First-principles data

surface step CH2C(CH2)CH2O* + O* → CH2C(CH2)CHO* + OH* on the (0001) face of ruthenium by r2SCAN+rVV10//rev-vdW-DF2 (remark: the same calculation in rev-vdW-DF2 missed its lab check) → energy barrier measured from the isolated adsorbed reactants 1.68 eV
surface reaction MoO2Cl2(ads) + SiH3(ads) → MoO2Cl(ads) + SiH3Cl(ads) on Mo(111) by optB88-vdW//rev-vdW-DF2 (remark: the same calculation in rev-vdW-DF2 missed its lab check; only an estimate, as no saddle converged) → energy barrier measured from the isolated adsorbed reactants 2.46 eV